Calculated properties

| Formula | Symmetry | Theory | Formation energy [eV/atom] |
|---|---|---|---|
| NiMn12Cl26 | P-3, no. 147 | r2SCAN+U | -1.6 |